Simulation summary

Formula; Symmetry; System; Method; Result
HfZr₂Pd₄As₄; P1; neutral Zrᵢ, 33-atom cell, μ_i = μ_i(pure element); r2SCAN; formation enthalpy -1.6 eV
Y₃Sc₃RhSi₂; P6̄2m; -; PET-OMAD-S (machine-learned potential); "C44 50.34 GPa; Poisson's ratio ν_H in the Hill approximation 0.281; longitudinal sound velocity v_l (polycrystalline) 5.199 km s⁻¹; v_t (polycrystal) 2.868 km s⁻¹; Debye temperature Θ_D from the average sound velocity 341.0 K"